Formula, Space group, System, Theory, Remark, Result
dissociative ionization of gaseous La(CF3)2 by electron impact to give La(CF3) + CF3⁺ + 2 e⁻, -, -, r2SCAN-D4//ωB97X-D3(BJ), not checked against measurements; the neutral has a lower form, thermochemical onset at 0 K 12.34 eV
fluorine-passivated Si(100)-2×1 surface with one fluorine atom on each dimer atom, -, "etch step (*Si)2(*SiF)SiF + HF(g) → (*Si)(*SiF)SiF2 + *SiH (HF breaking the Si-Si back bond; biaxially strained by +2%), 1.23 nm² slab model", transition-state theory on HSE06-D3(BJ)//r2SCAN+rVV10 with a ωB97M-V cluster correction, r2SCAN+rVV10 missed its lab check on barriers, log10 of the reaction rate per free site in s⁻¹ from the gas phase at 1 Torr and 25 °C -18.2; log10 of the reaction rate per free site in s⁻¹ from the gas phase at 1 Torr and 250 °C -9.2; log10 of the reaction rate per free site in s⁻¹ from the gas phase at 1 Torr and 600 °C -4.2; log base 10 of the per-second reaction rate constant of the adsorbed species at 25 °C -14.4; log base 10 of the per-second reaction rate constant of the adsorbed species at 250 °C -3.0; log base 10 of the per-second reaction rate constant of the adsorbed species at 600 °C 3.0
a-In–Ga–Zn–O with cation ratio In:Ga:Zn = 2:1:2, -, "In atom (bonded to 5 O; 2.89 Å from the defect) at an O vacancy holding one H (charge +1; as H on metal; the missing O was bonded to 1 In, 1 Ga and 2 Zn; nearest metals Zn at 2.0 Å, Zn at 2.0 Å, Ga at 2.2 Å, In at 2.9 Å and Zn at 3.1 Å)", LAK on r2SCAN geometries, "such values missed their lab check, which had only other elements; a learned potential made the glass; includes a lasting rearrangement of the glass", QCC C_Q for In-115 222 MHz
isolated Mo adatom at a close-packed step of the Mo(110) surface, -, -, transition-state theory on RPBE with r2SCAN+rVV10's prefactor, the same calculation in r2SCAN+rVV10 missed its lab check on barriers, k_edge per path for hopping along the step foot (T = 25 °C) 100 s⁻¹; k_edge per path for hopping along the step foot (T = 100 °C) 13000 s⁻¹; k_edge per path for hopping along the step foot (T = 250 °C) 3.1e+06 s⁻¹; k_edge per path for hopping along the step foot (T = 400 °C) 6.7e+07 s⁻¹
a-In–Ga–Zn–O with cation ratio In:Ga:Zn = 5:1:3, -, "O atom (neighbours Ga at 1.80 Å (which has 4 O), In at 2.15 Å (6 O), In at 2.19 Å (6 O)), quenched, defect-free, sample ID 1, 1 eV broadening applied, energy calibrant: measured ZnO peak", r2SCAN with half a core hole, not checked against measurements; a learned potential made the glass, O K-edge absorption intensity at the top of peak 1 of 2 (as a cross section) 1.40 Mb; maximum cross-section σ_max of O K-edge absorption peak 2 of 2 0.96 Mb
ZnInGaO4, R3m, "Zr on Zn's site, ordered model, charge +2", r2SCAN, -, Zr off-centering distance d_off 0.03 angstrom
a-Ga-Zn-O (cation ratio Ga:Zn = 1:1), -, "Zn atom (bonded to 4 O; 3.80 Å from the defect) at an O vacancy (charge +2; the missing O was bonded to 2 Ga and 2 Zn; nearest metals Ga at 1.8 Å, Ga at 2.4 Å, Zn at 2.5 Å, Zn at 2.8 Å and Zn at 2.8 Å)", LAK on r2SCAN geometries, such values missed their lab check; a learned potential made the glass; includes a lasting rearrangement of the glass, zinc-67 quadrupolar coupling C_Q -22.5 MHz
gas-phase reaction Ti(N(CH3)2)2Cl2 → TiH(N(CH3)2)Cl2 + CH3NCH2, -, -, rev-vdW-DF2//PBE0-D3(BJ), the same calculation in ωB97M-V missed its lab check on main-group barriers; the saddle lies below the separated products, enthalpy of activation at 298 K for a single step 193.2 kJ/mol
reaction tmm* → CH2C(CH)CH2* + H* on N-terminated ε-TaN(10-11), -, tmm: trimethylenemethane, rev-vdW-DF2, this method missed its lab check, "ETS − EIS, with the adsorbed reactant as initial state 0.90 eV"
the Σ27 (552)[1-10] symmetric tilt grain boundary in bcc Nb, -, -, RPBE, the same calculation in r2SCAN missed its lab check, σGB (grain boundary energy) 1.170 J/m2
gaseous Mo(acac)2⁻, -, "quartet, rearranged, anion of: bis(acetylacetonato)molybdenum", r2SCAN-D4//ωB97X-D3(BJ), "the doublet is spin-contaminated, so the true gap may differ much; a ground state's spin is unsure", electronic spin-state splitting E_doublet − E_quartet -0.15 eV
polar Pca2₁ orthorhombic HfO2, -, "epitaxially strained to the (011) plane of the polar phase at -3% biaxial strain, in its own lowest-energy orientation", HSE06 on r2SCAN+rVV10 geometries, not checked against measurements, calculated bandgap 6.07 eV